Calculated properties

DFT (r2SCAN) predicts that LuPdSn (No. 216) has a volume of 23.1 Å³ per atom.

DFT (r2SCAN) gives LiAl2TaO6 (No. 146) a volume of 9.5 Å³ per atom.

DFT (r2SCAN) gives GaZr4P2Te4 (No. 10) a volume of 25.0 Å³ per atom.

DFT (r2SCAN) predicts that NaAcN2H2 (No. 8) has a volume of 13.5 Å³ per atom.